Simulation summary

Within TASK on r²SCAN geometries, InGaZnO4:W (R3m, 11.1% substitution on the Ga site, [W] = 1.4×10²¹ cm⁻³) (periodically doped crystal, Ga and Zn segregated by layer, neutral dopants in a Cs configuration, cell held at the pristine r2SCAN size and shape, no spin-orbit interaction) (remark: not checked against measurements; another form is close in energy, and other methods may prefer it) is found to have a magnetic moment per dopant atom of 2.03 μB, a local magnetic moment of W of 1.64 μB and a magnetic moment on the nearest neighbors of W of 0.06 μB.
InGaZnO4:Ti (R3m, 11.1% substitution on the Zn site, [Ti] = 1.4×10²¹ cm⁻³) (periodically doped crystal, Ga and Zn segregated by layer, neutral dopants, cell held at the pristine r2SCAN size and shape, no spin-orbit interaction) was studied in TASK on r²SCAN geometries (remark: not checked against measurements), where its magnetic moment per dopant atom equals 0.97 μB, its local magnetic moment of Ti equals 0.93 μB and its magnetic moment on the nearest neighbors of Ti equals -0.12 μB.
crystalline InP (F-43m) containing 6.25 Sn_In impurities per hundred In sites (1.2×10²¹ cm⁻³) (ordered doping with neutral centers, lattice parameters constrained to undoped r2SCAN+rVV10 values, excluding spin-orbit coupling) was studied in TASK on r²SCAN geometries (remark: not checked against measurements; its carriers are neither clearly free nor bound), where its magnetic moment per dopant atom equals 0.76 μB, its local magnetic moment of Sn equals 0.12 μB and its magnetic moment on the nearest neighbors of Sn equals 0.27 μB.
Within LAK on r²SCAN geometries, C2/m β-Ga2O3 with 2.5% W substitution on the Ga sublattice (9.5×10²⁰ dopants/cm³) (neutral dopant in a periodic supercell, site coordinated by 6 O, undoped r2SCAN lattice parameters, without SOC) (remark: not checked against measurements; dopant states pin the Fermi level, so the carrier count is an estimate) is found to have a magnetic moment per dopant atom of 2.93 μB, a local magnetic moment of W of 2.27 μB and a magnetic moment on the nearest neighbors of W of 0.12 μB.
ZnO (P63mc) with Nb on 6.25% of the Zn sites (2.6×10²¹ cm⁻³) (periodic array of neutral dopants, at the undoped r2SCAN lattice, no spin-orbit coupling) was studied in TASK on r²SCAN geometries (remark: not checked against measurements), where its magnetic moment per dopant atom equals 2.07 μB, its local magnetic moment of Nb equals 1.59 μB and its magnetic moment on the nearest neighbors of Nb equals 0.00 μB.
Within r2SCAN, Si3Ge (P-4m2) with N on 12.5% of the Ge sites (1.5×10²¹ cm⁻³) (ordered alloy, periodic array of neutral dopants, at the undoped r2SCAN lattice, site symmetry m, no spin-orbit coupling) (remark: not checked against measurements; another form is close in energy, and other methods may prefer it) is found to have a magnetic moment per dopant atom of 1 μB, a local magnetic moment of N of 0.06 μB and a magnetic moment on the nearest neighbors of N of 0.23 μB.
Within HSE06 on r²SCAN geometries, N-doped 4H-SiC (P6₃mc, 1.56% of Si sites substituted, 7.6×10²⁰ cm⁻³) (periodic neutral impurity centers of C1h symmetry, pseudo-cubic site with a first shell of 4 C, pristine r2SCAN lattice vectors, non-SOC calculation) (remark: not checked against measurements; another form is close in energy, and other methods may prefer it) is found to have a magnetic moment per dopant atom of 1 μB, a local magnetic moment of N of 0.21 μB and a magnetic moment on the nearest neighbors of N of 0.28 μB.
GaN (P63mc) with Zn on 6.25% of the Ga sites (2.7×10²¹ cm⁻³) (periodic array of neutral dopants, at the undoped r2SCAN lattice, no spin-orbit coupling) was studied in HSE06 on r²SCAN geometries (remark: not checked against measurements; its carriers are neither clearly free nor bound), where its magnetic moment per dopant atom equals 0.85 μB, its local magnetic moment of Zn equals 0.06 μB and its magnetic moment on the nearest neighbors of Zn equals 0.57 μB.
SiGe (F-43m) at a substitutional N doping level of 7.3×10²⁰ cm⁻³ (Ge-site dopant fraction x = 3.12%) (periodically doped ordered alloy, neutral dopants in the 3m-symmetric configuration, cell held at the pristine r2SCAN size and shape, no spin-orbit interaction) was studied in r2SCAN (remark: not checked against measurements), where its magnetic moment per dopant atom equals 1 μB, its local magnetic moment of N equals 0.06 μB and its magnetic moment on the nearest neighbors of N equals 0.24 μB.
3C-SiC (F-43m) with Al on 3.12% of the C sites (1.5×10²¹ cm⁻³) (periodic array of neutral dopants, at the undoped r2SCAN lattice, no spin-orbit coupling) was studied in r2SCAN (remark: not checked against measurements), where its magnetic moment per dopant atom equals 1 μB, its local magnetic moment of Al equals 0.14 μB and its magnetic moment on the nearest neighbors of Al equals 0.19 μB.
Within r2SCAN, hexagonal SiC (4H, P6₃mc) with 3.0×10²¹ Al atoms/cm³ occupying 6.25% of the C positions (neutral dopant in a periodic supercell, hexagonal site with 4 Si neighbors, undoped r2SCAN lattice parameters, 3m site symmetry, without SOC) (remark: not checked against measurements; another form is close in energy, and other methods may prefer it) is found to have a magnetic moment per dopant atom of 0.15 μB, a local magnetic moment of Al of 0.03 μB and a magnetic moment on the nearest neighbors of Al of 0.04 μB.
Within TASK on r²SCAN geometries, hexagonal SiC (4H, P6₃mc) with 1.0×10²¹ Bi atoms/cm³ occupying 2.08% of the Si positions (neutral impurity under periodic boundary conditions, cubic-like (k) site surrounded by 4 C, site-symmetry group 3m, cell held at the undoped r2SCAN lattice, without spin-orbit coupling) (remark: not checked against measurements; another form is close in energy, and other methods may prefer it) is found to have a magnetic moment per dopant atom of 0.27 μB, a local magnetic moment of Bi of 0.05 μB and a magnetic moment on the nearest neighbors of Bi of 0.10 μB.
InGaZnO4:W (R3m, 11.1% substitution on the Zn site, [W] = 1.4×10²¹ cm⁻³) (crystal with Ga and Zn in separate layers, periodic array of neutral dopants, at the undoped r2SCAN lattice, site symmetry m) was studied in r2SCAN (remark: not checked against measurements), where its magnetic moment per dopant atom equals 2.05 μB, its average linear lattice expansion if the cell were free to relax equals 0.648 %, its stress-free strain along c equals 0.857 %, its lattice strain perpendicular to the c axis upon cell relaxation equals 0.543 %, its linear lattice dilation per unit dopant density equals 4.75 Å³ and its calculated band gap change due to dopant-induced lattice strain alone equals -0.080 eV.
Within r2SCAN, 3C-SiC (F-43m) with In on 3.12% of the C sites (1.5×10²¹ cm⁻³) (periodic array of neutral dopants, at the undoped r2SCAN lattice, no spin-orbit coupling) (remark: not checked against measurements) is found to have a magnetic moment per dopant atom of 1.01 μB, a local magnetic moment of In of 0.23 μB and a magnetic moment on the nearest neighbors of In of 0.19 μB.
Within r2SCAN, Cd-doped GaN (P63mc, 2.78% of Ga sites substituted, 1.2×10²¹ cm⁻³) (periodically doped with neutral impurities, r2SCAN cell parameters from before doping, excluding SOC) (remark: not checked against measurements; its carriers are neither clearly free nor bound) is found to have a magnetic moment per dopant atom of 0.92 μB, a local magnetic moment of Cd of 0.05 μB and a magnetic moment on the nearest neighbors of Cd of 0.40 μB.
Nb-doped SnO2 (P42/mnm, 6.25% of Sn sites substituted, 1.7×10²¹ cm⁻³) (periodically doped with neutral impurities, r2SCAN cell parameters from before doping, excluding SOC) was studied in HSE06 on r²SCAN geometries (remark: not checked against measurements), where its magnetic moment per dopant atom equals 1 μB, its local magnetic moment of Nb equals 0.76 μB and its magnetic moment on the nearest neighbors of Nb equals -0.06 μB.
β-phase Ga2O3 (C2/m) at a doping level of 3.2×10²¹ cm⁻³ (W substituting for 8.33% of the Ga atoms) (periodically repeated neutral dopants, site with 6 O neighbors and point symmetry m, r2SCAN lattice constants of the pristine host, no SOC) was studied in LAK on r²SCAN geometries (remark: not checked against measurements), where its magnetic moment per dopant atom equals 2.99 μB, its local magnetic moment of W equals 2.31 μB and its magnetic moment on the nearest neighbors of W equals 0.14 μB.
F-43m 3C-SiC with N impurities filling 3.12% of the Si sites (N_N = 1.5×10²¹ cm⁻³) (ordered neutral dopants, r2SCAN lattice parameters of the pristine host, site symmetry 3m, spin-orbit coupling neglected) was studied in HSE06 on r²SCAN geometries (remark: not checked against measurements), where its magnetic moment per dopant atom equals 1 μB, its local magnetic moment of N equals 0.20 μB and its magnetic moment on the nearest neighbors of N equals 0.29 μB.
Re-substituted 2H-MoSe2 (P63/mmc, 3.12% of Mo replaced, N_Re = 5.0×10²⁰ cm⁻³) (layered bulk, neutral dopants in a periodic supercell, undoped r2SCAN+rVV10 lattice parameters, without SOC) was studied in r²SCAN on r²SCAN+rVV10 geometries (remark: not checked against measurements), where its magnetic moment per dopant atom equals 0.20 μB, its local magnetic moment of Re equals 0.07 μB and its magnetic moment on the nearest neighbors of Re equals 0.01 μB.
Within r²SCAN on r²SCAN+rVV10 geometries, N-substituted 2H-MoSe2 (P63/mmc, 1.56% of Se replaced, N_N = 5.0×10²⁰ cm⁻³) (layered bulk, neutral dopants in a periodic supercell, undoped r2SCAN+rVV10 lattice parameters, without SOC) (remark: not checked against measurements; its carriers are neither clearly free nor bound) is found to have a magnetic moment per dopant atom of 0.82 μB, a local magnetic moment of N of 0.14 μB and a magnetic moment on the nearest neighbors of N of 0.04 μB.
Mo-doped SnO2 (P42/mnm, 2.08% of Sn sites substituted, 5.7×10²⁰ cm⁻³) (periodically doped with neutral impurities, r2SCAN cell parameters from before doping, excluding SOC) was studied in TASK on r²SCAN geometries (remark: not checked against measurements), where its magnetic moment per dopant atom equals 1.99 μB, its local magnetic moment of Mo equals 1.80 μB and its magnetic moment on the nearest neighbors of Mo equals -0.12 μB.
Within HSE06 on r²SCAN geometries, c-Si (Fd-3m) at a substitutional N doping level of 7.7×10²⁰ cm⁻³ (atomic fraction 1.56%) (ordered neutral dopants, r2SCAN lattice parameters of the pristine host, site symmetry 3m, spin-orbit coupling neglected) (remark: not checked against measurements; another form is close in energy, and other methods may prefer it) is found to have a magnetic moment per dopant atom of 1 μB, a local magnetic moment of N of 0.05 μB and a magnetic moment on the nearest neighbors of N of 0.23 μB.
Within HSE06 on r²SCAN geometries, β-phase Ga2O3 (C2/m) at a doping level of 1.6×10²¹ cm⁻³ (Mo substituting for 4.17% of the Ga atoms) (neutral dopant in a periodic supercell, site coordinated by 6 O, undoped r2SCAN lattice parameters, without SOC) (remark: not checked against measurements) is found to have a magnetic moment per dopant atom of 3 μB, a local magnetic moment of Mo of 2.55 μB and a magnetic moment on the nearest neighbors of Mo of 0.09 μB.
Within TASK on r²SCAN geometries, 3C-SiC (F-43m) with N on 0.926% of the Si sites (4.5×10²⁰ cm⁻³) (periodic array of neutral dopants, at the undoped r2SCAN lattice, site symmetry 3m, no spin-orbit coupling) (remark: not checked against measurements) is found to have a magnetic moment per dopant atom of 1 μB, a local magnetic moment of N of 0.23 μB and a magnetic moment on the nearest neighbors of N of 0.29 μB.